DFT results

At the r2SCAN+rVV10 level, TaC (I4/mmm) (under -1.6% of biaxial strain in the (001) plane) shows an average DOS within approximately ±0.4 eV of the Fermi level of 0.282 states/eV per atom. According to PBEsol, BaSr2Pd (Cmcm, No. 63) has an average DOS within approximately ±0.4 eV of the Fermi level of 0.727 states/eV per atom. At the r2SCAN level, ordered NiZr0.875Ti0.125 (I4/mmm, No. 139) shows an average DOS within approximately ±0.4 eV of the Fermi level of 0.907 states/eV per atom, a spin polarization near the Fermi level of 5.28 %, a highest spin magnetic moment among all atomic sites of 1.303 Bohr magnetons and an E_mix (ref. NiTi and NiZr, both I4/mmm) of 2.809 meV per atom. According to PBEsol, a neutral Ti interstitial (Ti_i) in Ti4P3 (I-43d, No. 220) (28-atom cell) has an average DOS within approximately ±0.4 eV of the Fermi level of 0.657 states/eV per atom. According to HSE06, Ge substituting for Al in Ni2CuAl (I4/mmm) (1 in 8) has an average DOS within approximately ±0.4 eV of the Fermi level of 0.241 states/eV per atom. According to HSE06, a neutral Ga vacancy (13-fold site) in IrGa2 (P-62m) (27-atom cell) has an average DOS within approximately ±0.4 eV of the Fermi level of 0.249 states/eV per atom. According to HSEsol, a neutral vanadium monovacancy (v_V) in NbVW (Imma, No. 74) (36-atom cell) has an average DOS within approximately ±0.4 eV of the Fermi level of 0.447 states/eV per atom. At the r2SCAN level, SrRh6Ge3Si (P-6m2, No. 187) shows an average DOS within approximately ±0.4 eV of the Fermi level of 0.384 states/eV per atom. At the mBEEF level, Ru6CoAg (P4/mmm, No. 123) shows an average DOS within approximately ±0.4 eV of the Fermi level of 1.175 states/eV per atom. According to LAK, Li8Rh4AlGa3 (P-43m) has an average DOS within approximately ±0.4 eV of the Fermi level of 0.301 states/eV per atom and an E_mix (ref. Li2RhGa and Li2RhAl, both F-43m) of -1.358 meV per atom. At the MS1 level, Na3Pb2Cl8 (P-1, No. 2) shows an average DOS within approximately ±0.4 eV of the Fermi level of 0.284 states/eV per atom. According to PBEsol, a Bi-on-Si substitution (Bi_Si) (site 1 of 3) in VNi2Si3 (P-4m2, No. 115) (8.33% Bi) (remark: doubtful: the average over energy may be far from the value at the Fermi level itself, and can even change the other way) has an average DOS within approximately ±0.4 eV of the Fermi level of 0.690 states/eV per atom. At the HSE06 level, a neutral Zn monovacancy (V_Zn) in Zn6InGa8 (R-3, No. 148) (30-atom cell) shows an average DOS within approximately ±0.4 eV of the Fermi level of 0.297 states/eV per atom. At the r2SCAN+SOC level, a neutral C vacancy (site 3 of 3) in HfTi4C5 (R-3m) (40-atom cell) shows an average DOS within approximately ±0.4 eV of the Fermi level of 0.187 states/eV per atom. According to TPSS, YRu4As6P6 (R-3, No. 148) has an average DOS within approximately ±0.4 eV of the Fermi level of 0.254 states/eV per atom. According to revTPSS, Tc2PdPtO8 (P-1, No. 2) has an average DOS within approximately ±0.4 eV of the Fermi level of 0.568 states/eV per atom.